r2SCAN+rVV10 gives C12H6N4O2S in P-1 a C 2p orbital occupancy per atom of 2.7, a normalized first moment of the occupied C 2p projected density of states about the VBM of -5.00 eV, a H 1s orbital occupancy per atom of 0.7, a normalized first moment of the occupied H 1s projected density of states about the VBM of -5.54 eV, an O 2p orbital occupancy per atom of 4.8 and a normalized first moment of the occupied O 2p projected density of states about the VBM of -3.71 eV.

r2SCAN+rVV10 gives triclinic BaAg$_2$SiSe$_3$S in P1 a ΔE(VB1–VB2) of 1.50 eV.

DFT (r2SCAN) predicts that trigonal strontium palladium bismuth antimonide (Sr$_3$Pd$_6$Bi$_2$Sb) in P-3m1 has a shear modulus of 18.2 GPa, a modulus of elasticity of 48.5 GPa, a lateral contraction ratio ν of 0.33, a ρ of 8.30 g/cm^3, a B of 43.1 GPa and a universal anisotropic index of 1.5.

DFT (r2SCAN) predicts that orthorhombic La$_4$AuGeO in Cmcm has a main component V$_{zz}$ of the EFG tensor at Ge of -6.97 ×10²¹ V/m², an EFG asymmetry parameter η at the Ge site of 0.08, a Ge quadrupolar coupling magnitude of 33.0 MHz, a highest nuclear quadrupole resonance frequency of germanium of 5.50 MHz, a main component V$_{zz}$ of the EFG tensor at O of 4.59 ×10²¹ V/m² and an EFG asymmetry parameter η at the O site of 0.01.

DFT (r2SCAN) gives Nd4N2S3 in C2/m an electron density-of-states effective mass of 2.0 m_e, an effective DOS N$_c$ (T = 300 K) of 7e+19 cm⁻³, an energy difference between the first and second conduction bands of 1.07 eV, a m$_h$* of 0.90 m_e, a m$_{dh}$* of 1.3 m_e and an effective density of states at the valence band edge at 300 K of 3.6e+19 cm⁻³.

DFT (r2SCAN) predicts that cubic Y-Sc-Zn compound YScZn$_2$ in Fm-3m has a ΔE$_f$ of -0.4 eV/atom.

r2SCAN+rVV10 gives SmBi in Fm-3m an average atomic basin volume of samarium from Bader analysis of 21.2 Å3 and an average atomic basin volume of bismuth from Bader analysis of 44.0 Å3.

r2SCAN+U predicts that rhombohedral radium iron oxide (Ra$_3$Fe$_2$O$_8$) in R-3m has an electron effective mass of 2.80 m_e.

r2SCAN+rVV10 predicts that monoclinic C$_7$H$_9$NOS in P2$_1$/c has a nearest-neighbour H–N distance of 1.02 Å, a nearest-neighbour C–H distance of 1.08 Å, a nearest-neighbour C–C distance of 1.39 Å and a nearest-neighbour O–S distance of 1.51 Å.

DFT (r2SCAN) gives Sc3Pt2AuIn3 in P-62m a ΔE$_f$ of -0.9 eV/atom.

r2SCAN shifted to the HSE06 gap predicts that triclinic KBi(IO$_3$)$_3$(OH) in P-1 has a refractive index at 589 nm in a direction 34° from the a axis of 1.98, a n (λ = 589 nm, E at 30° to c) of 2.09 and an index of refraction at 14° to the b-axis for a wavelength of 589 nm of 2.15.

DFT (r2SCAN) predicts that orthorhombic titanium tungsten phosphide (TiWP$_2$) in Imm2 has a nearest-neighbour W–P distance of 2.44 Å and a nearest-neighbour Ti–P distance of 2.47 Å.

DFT (r2SCAN) predicts that trigonal lithium lead gallium fluoride (LiPbGaF$_6$) in P312 has a main component V$_{zz}$ of the EFG tensor at Li of -0.012 ×10²¹ V/m², an EFG asymmetry parameter η at the Li site of 0.00, a Li quadrupolar coupling magnitude of 0.011 MHz, a highest nuclear quadrupole resonance frequency of lithium of 0.006 MHz, a main component V$_{zz}$ of the EFG tensor at Pb of -7.72 ×10²¹ V/m² and an EFG asymmetry parameter η at the Pb site of 0.00.

r2SCAN+rVV10 gives CaHPO4·2H2O in Cc a bulk/shear modulus ratio of 2.46, a longitudinal wave velocity of 6.00 km/s, a transverse wave speed c$_T$ of 3.08 km/s, a v$_m$ of 3.45 km/s, a Θ$_D$ of 491 K and a minimum lattice thermal conductivity of 1.5 W/m-K.

DFT (r2SCAN) predicts that hexagonal Ti-Cu-Al compound Ti$_2$Cu$_3$Al in P6$_3$/mmc has a local magnetic moment on Ti of 1.09 μB and a local magnetic moment on Cu of 0.07 μB.

DFT (r2SCAN) predicts that hexagonal titanium ruthenium phosphide (TiRuP) in P-62m has an elastic tensor component C$_{11}$ of 401 GPa, an elastic tensor component C$_{12}$ of 160 GPa, an elastic tensor component C$_{13}$ of 168 GPa, an elastic tensor component C$_{33}$ of 337 GPa and an elastic tensor component C$_{44}$ of 107 GPa.